At the GGA-PBEsol level, Ga3BN4 (No. 8) shows a highest zone-centre vibration of the computed cell of 822.1 cm⁻¹. At the r²SCAN level, BaSrFeTaO6 (No. 216) (remark: not the ground state) shows a highest zone-centre vibration of the computed cell of 821.8 cm⁻¹, a largest spin moment on one atom of 4.086 μB and an energy of mixing from Ba2FeTaO6 and Sr2FeTaO6 in the Fm-3m structure of 6.248 meV/atom. According to MACE-MPA-0 (machine-learned potential), TaMo5 (P2/m) has a highest zone-centre vibration of the computed cell of 247.5 cm⁻¹. At the GGA-PBEsol level, CaScPO (Pmma) shows a highest zone-centre vibration of the computed cell of 534.1 cm⁻¹.